DFT results

When a C atom (bonded to 3 H and C; one of 2 alike) of intact adsorbed acetylacetone (enol) on uncovered (111) face of palladium (adsorbate coverage of 0.95 per nm²) is calculated with r2SCAN ΔSCF on r2SCAN+rVV10 geometries (remark: not checked against measurements), the core-level C 1s binding-energy shift (relative to C bonded to 3 H and C in gaseous Hacac, a mean over 2 such atoms, after adding the adsorbate-free surface's work function) is -1.45 eV, the initial-state part of the C 1s shift (relative to C bonded to 3 H and C in gaseous Hacac, a mean over 2 such atoms, after adding the adsorbate-free surface's work function) is 0.89 eV and the final-state (screening) part of the C 1s shift (relative to C bonded to 3 H and C in gaseous Hacac, a mean over 2 such atoms, after adding the adsorbate-free surface's work function) is -2.34 eV. We ran PBEsol ΔSCF on r2SCAN+rVV10 geometries on a C atom (bonded to 3 H and Si; one of 3 alike) of intact adsorbed SiMe3Cl on ZnO(101̄0) (wurtzite), fluorinated, 11.9 F per square nanometre (adsorbate coverage of 0.75 per nm²) (remark: not checked against measurements; the surface is metastable, as it has a lower form; at best metastable, as a reacted form is lower; a bond of the surface opens) and found that its core-level C 1s binding-energy shift (relative to C bonded to 3 H and Si in gaseous SiMe3Cl) is 0.43 eV. We ran PBEsol ΔSCF on r2SCAN+rVV10 geometries on a C atom (in C4F6; bonded to F and 2 C; one of 2 alike) of reacted hexafluorobutadiene (rearranged) on clean anatase-TiO₂(101) slab (adsorbate coverage of 0.86 per nm²) (remark: not checked against measurements; other products may be lower) and found that its core-level C 1s binding-energy shift (relative to C bonded to 2 C and F in gaseous C4F6) is -0.05 eV. When a C atom (bonded to 3 H and N; one of 10 alike) of intact adsorbed Ta(NMe2)5 on amorphous Al₂O₃ with 7.2 OH groups/nm² (adsorbate coverage of 0.45 per nm²) is calculated with HSE06 ΔSCF on r2SCAN+rVV10 geometries (remark: not checked against measurements; one small patch, and a learned potential made the glass; the surface is metastable, as it has a lower form; partly dissociated, with a bond stretched by over 18%; at best metastable, as a reacted form is lower; a bond of the surface opens), the core-level C 1s binding-energy shift (relative to C bonded to 3 H and N in gaseous Ta(NMe2)5) is -0.37 eV.